First-principles data

1. In4PAs2Sb (Cm): PET-OMAD-S (machine-learned potential) formation enthalpy -0.15 eV/atom
2. BN, sheet, +1.2% uniaxial strain along a shortest lattice vector: DFT-r2SCAN electron affinity 0.81 eV
3. Cd3SSe2 (I4/mmm): optB88-vdW density of states within about 0.2 eV of the Fermi energy 0.244 states/eV per atom
4. lead gold tantalum oxide (Pb2AuTaO6) (Fm-3m): DFT-PBE formation enthalpy -1.29 eV/atom
5. hafnium(IV) selenide (Pa-3): PET-MAD-S 1.6+D3(BJ) (machine-learned potential) G_VRH 41.47 GPa, polycrystalline Young's modulus (Hill) 109.5 GPa, total energy relative to the octahedrally coordinated 1T polytype 267.9 meV/atom
6. MgZr2N3Cl (P4/mmm): AM05 mean atomic volume 13.6 A^3/atom
7. MnCo2Al intermetallic (I4/mmm): DFT-PBEsol density of states within about 0.4 eV of the Fermi energy 0.828 states/eV per atom, maximum local spin moment 2.633 μB
8. copper manganese vanadium oxide (Cu3Mn2VO6) (Cm): DFT-r2SCAN maximum local spin moment 3.850 μB